At the PBE+U level, Cs6FeCoO5 (No. 8) shows a magnetic moment of 0.08 μ_B/atom.
At the r²SCAN level, Li2CoTiO4 (No. 12) shows a magnetic moment of 0.38 μ_B/atom.
According to vdW-DF-C09, Ta3NbCr2N6 (No. 6) (spins alternating (001) planes) has a magnetic moment of 0.01 μ_B/atom.
According to PBEsol, La2TiGaO6 (No. 123) (at 5 GPa) has a magnetic moment of 0.07 μ_B/atom.
According to r²SCAN, PtCo3Si4 (No. 38) has a magnetic moment of 0.25 μ_B/atom.
According to PBEsol, W2CoNi (No. 123) (remark: not the ground state) has a magnetic moment of 0.08 μ_B/atom.
At the PBE level, a 2D form of CrSe2 shows a magnetic moment of 0.71 μ_B/atom.
According to PBEsol, Ba2PbOsO6 (No. 225) (at 3 GPa) has a magnetic moment of 0.20 μ_B/atom.